Simulation summary

| formula | system | theory | remark | result |
|---|---|---|---|---|
| detachment of the dmap ligand from AlH2(dmap)* on Ni2Al3(10-11) (Al-terminated) | dmap: 1-dimethylamino-2-propoxide | harmonic transition-state theory on optB88-vdW//rev-vdW-DF2 | the same calculation in rev-vdW-DF2 missed its lab check on barriers; the surface itself rearranges; the barrier may be too low, as DFT didn't follow the whole path; DFT didn't follow the whole path | log10 of the forward rate constant in s⁻¹ (200 °C) -1.7; log10 of the forward rate constant in s⁻¹ (300 °C) 0.9; log10 of the forward rate constant in s⁻¹ (400 °C) 2.7; log10 of the backward rate constant in s⁻¹ (300 °C, per site at unit coverages) 1.1; log10 of the reaction probability per collision from the gas (300 °C) 0.0 |
| the reaction Cu(Me-amd)* → Cu(CH3NC(CH3)NCH2)* + H* on Al-terminated θ-CuAl2(001) precovered with 16.4 H per nm² | 1.46 nm² cell, Me-amd: N,N'-dimethylacetamidinate | harmonic transition-state theory on rev-vdW-DF2 | this method missed its lab check on clean surfaces' barriers; the surface itself rearranges; the layer rearranges into a higher form than its reference, and a lower one may exist; an adsorbed state may be short-lived; it may split as it lands; the barrier may be too high, as the path starts above the reactants' lowest state; the search may have missed a lower arrangement of the layer; may include a further rebuilding of the surface; may be too fast, as any rise to the separated fragments isn't counted | log10 of the forward rate constant in s⁻¹ (200 °C) -0.9; log10 of the forward rate constant in s⁻¹ (300 °C) 1.4; log10 of the forward rate constant in s⁻¹ (400 °C) 3.0 |
| step in which adsorbed C2H5 and adsorbed O react to give adsorbed C2H4 and adsorbed OH on Ir(100) | - | harmonic transition-state theory on r2SCAN+rVV10//rev-vdW-DF2 | the same calculation in rev-vdW-DF2 missed its lab check on barriers; a lower path, on which other bonds change too, may exist | log10 of the forward rate constant in s⁻¹ (200 °C, per site at unit coverages) 5.8; log10 of the forward rate constant in s⁻¹ (300 °C, per site at unit coverages) 6.8; log10 of the forward rate constant in s⁻¹ (400 °C, per site at unit coverages) 7.6; log10 of the backward rate constant in s⁻¹ (300 °C, per site at unit coverages) 1.5 |
| decomposition of adsorbed SiBrI2 to adsorbed SiI2 and adsorbed Br on silicon-terminated HfSi(210) (indexed with b < c < a) | - | harmonic transition-state theory on optB88-vdW//rev-vdW-DF2 | the same calculation in rev-vdW-DF2 missed its lab check on barriers; the saddle is mainly another motion than the bond's breaking; further bonds break past the saddle | log10 of the forward rate constant in s⁻¹ (200 °C) 12.1; log10 of the forward rate constant in s⁻¹ (300 °C) 12.1; log10 of the forward rate constant in s⁻¹ (400 °C) 12.2; log10 of the backward rate constant in s⁻¹ (300 °C, per site at unit coverages) 7.6 |
| *CH2CNH → *CH2CN + *H on NiAl(100) (Al-terminated) | - | harmonic transition-state theory on RPBE//rev-vdW-DF2 | - | log10 of the forward rate constant in s⁻¹ (200 °C) 0.1; log10 of the forward rate constant in s⁻¹ (300 °C) 2.4; log10 of the forward rate constant in s⁻¹ (400 °C) 4.1; log10 of the backward rate constant in s⁻¹ (300 °C, per site at unit coverages) 0.2; log10 of the reaction probability per collision from the gas (300 °C) 0.0 |
| the reaction HCl* + O* → OH* + Cl* on Si/Ti-terminated Ti5Si3(0001) | - | harmonic transition-state theory on optB88-vdW//rev-vdW-DF2 | the same calculation in rev-vdW-DF2 missed its lab check on barriers; the program warned about an electronic state; an adsorbed atom has sunk below the surface | log10 of the forward rate constant in s⁻¹ (200 °C, per site at unit coverages) 8.4; log10 of the forward rate constant in s⁻¹ (300 °C, per site at unit coverages) 9.1; log10 of the forward rate constant in s⁻¹ (400 °C, per site at unit coverages) 9.6 |
| the reaction Ru(acac)3* → Ru(CH3C(O)CHC(CH2)O)(acac)2* + H* on Ru(10-15) precovered with 5.9 Si per nm² | 1.69 nm² cell, acac: acetylacetonate | harmonic transition-state theory on optB88-vdW//rev-vdW-DF2 | the same calculation in rev-vdW-DF2 missed its lab check on clean surfaces' barriers; may be too fast, as any rise to the separated fragments isn't counted | log10 of the forward rate constant in s⁻¹ (200 °C) 10.9; log10 of the forward rate constant in s⁻¹ (300 °C) 11.4; log10 of the forward rate constant in s⁻¹ (400 °C) 11.8; log10 of the reaction probability per collision from the gas (300 °C) 0.0 |
| reaction Mo(CH2CHCH2)(Cp)* → Mo(CH2CHCH2)* + (Cp)* on Mo(111) | - | harmonic transition-state theory on RPBE//rev-vdW-DF2 | an adsorbate's ring lies on the surface, and has nearly left its metal; DFT didn't follow the whole path | log10 of the forward rate constant in s⁻¹ (200 °C) 2.8; log10 of the forward rate constant in s⁻¹ (300 °C) 4.5; log10 of the forward rate constant in s⁻¹ (400 °C) 5.7 |
| reaction ZrCp2Cl2* → ZrCpCl2* + (Cp)* on Si-terminated ZrSi2(021) (axes c < a < b) | - | harmonic transition-state theory on r2SCAN+rVV10//rev-vdW-DF2 | the same calculation in rev-vdW-DF2 missed its lab check on barriers; the barrier may be far too high, as the path may not begin at the reactant's lowest pose; the saddle is mainly another motion than the bond's breaking | log10 of the forward rate constant in s⁻¹ (200 °C) 2.7; log10 of the forward rate constant in s⁻¹ (300 °C) 4.5; log10 of the forward rate constant in s⁻¹ (400 °C) 5.7; log10 of the backward rate constant in s⁻¹ (300 °C, per site at unit coverages) -4.4; log10 of the reaction probability per collision from the gas (300 °C) -4.5 |
| cyclo[CH2CH2CH2CH2CH](a) → cyclo[CH2CH2CH2CHCH](a) + H(a) step on a Mo5Si3(110) slab with Si termination | - | harmonic transition-state theory on RPBE//rev-vdW-DF2 | - | log10 of the forward rate constant in s⁻¹ (200 °C) 0.4; log10 of the forward rate constant in s⁻¹ (300 °C) 2.5; log10 of the forward rate constant in s⁻¹ (400 °C) 4.0; log10 of the backward rate constant in s⁻¹ (300 °C, per site at unit coverages) -0.2 |
| reaction Ta(N(CH3)2)5(NH)* → Ta(HN(CH3)2)(N(CH3)2)4N* on N-terminated ε-TaN(10-11) | - | harmonic transition-state theory on rev-vdW-DF2 | this method missed its lab check on barriers; only an estimate, as no saddle converged | log10 of the forward rate constant in s⁻¹ (200 °C) 2.5; log10 of the forward rate constant in s⁻¹ (300 °C) 4.6; log10 of the forward rate constant in s⁻¹ (400 °C) 6.1; log10 of the backward rate constant in s⁻¹ (300 °C) 3.1 |
| the reaction HfH(cyclo[CCHCHCHCH])Cp(NH)Cl* → HfHCp(NH)Cl* + cyclo[CCHCHCHCH]* on Hf/N-terminated HfN(100) | - | harmonic transition-state theory on RPBE//rev-vdW-DF2 | the saddle has no imaginary mode on a rigid slab | log10 of the forward rate constant in s⁻¹ (200 °C) -6.3; log10 of the forward rate constant in s⁻¹ (300 °C) -3.0; log10 of the forward rate constant in s⁻¹ (400 °C) -0.6; log10 of the backward rate constant in s⁻¹ (300 °C, per site at unit coverages) 1.5 |